DFT results

Calculations on nickel cobalt iron sulfide (Ni₄CoFeS₈) (F4̄3m, no. 216) with r²SCAN yield a first-neighbor distance r(Co–S) of 2.21 Å, a first-neighbor distance r(Fe–S) of 2.22 Å and a first-neighbor distance r(Ni–S) of 2.31 Å.
With r²SCAN, we obtain for rubidium magnesium rhodium fluoride (RbMgRhF₆) (Imma, no. 74) a slope of E_g versus pressure of 62.6 meV/GPa, a calculated band gap volume deformation potential of -3.07 eV, a calculated slope of the minimum direct gap vs. ln(V/V_0) of -3.09 eV and an incompressibility K of 49.1 GPa.
With r²SCAN, we obtain for the Tm-Mn-Al compound TmMn₄Al₈ (I4/mmm, no. 139) an average Bader volume of Tm of 15.8 Å3, an average Bader volume of Mn of 18.6 Å3 and an average Bader volume of Al of 13.6 Å3.
With r2SCAN+rVV10, we obtain for cesium cobalt chromium sulfide (Cs₂CoCrS₄) (Fddd, no. 70) a S-site V_zz of -4.32 ×10²¹ V/m², a quadrupole asymmetry parameter for sulfur of 0.26, an absolute value of the nuclear quadrupole coupling constant of sulfur of 7.25 MHz and a position of the highest-frequency peak in the sulfur NQR spectrum of 3.67 MHz.